Computed values

When Ga7P7H3Cl3 (#31) is calculated with HSE06 hybrid DFT, the computed E_gap is 2.62 eV.
We ran r²SCAN+U+rVV10 on NiMo2O7 (#2) and found that its highest magnetic moment on any atom is 1.68 μ_B, its magnetization is 0.00 T and its E(lowest non-FM order) − E(FM) is -2 meV per magnetic atom.